Simulation summary

Crystal	Case	Theory	Remark	Transition level above valence band of Si0.75Ge0.25 (+1/0) [eV]	Transition level above valence band of Si0.75Ge0.25 (0/-1) [eV]
O vacancy with added H near the interface of SiO2 on Si0.75Ge0.25(001) strained to Si	distance from interface 1 into the amorphous SiO2: 1.8 Å	HISS	one site in one model; its depth differs with its charge; the same calculation in HSE06 missed its lab check	0.50	1.12